* low-cristobalite SiO2(101) (single-silanol coverage: 4.9 nm⁻²), band of the antisymmetric deformation of CH3 bonded to Si (6 modes per cell) at the reacting site before the step O-SiMe3* + [AlMe2(OiPr)]2 → O-Al2Me3(OiPr)2* + SiMe4 (earlier: SiMe3(NMe2) binds at O-H and loses NMe2 as HNMe2), 1.6 nm² cell: r2SCAN+rVV10 (remark: not checked against measurements) infrared intensity (per cell, field normal to the surface) 9.5 km/mol